r2SCAN gives a sheet of Hf₃S₂SeTe₃ [R3] (thickness of 2 layers) a CBM depth below vacuum of 4.69 eV.
MS0 gives a (100)-oriented surface of Li₂AcBS₄ [I4̄2m] (6.3 Å slab) a CBM depth below vacuum of 3.71 eV.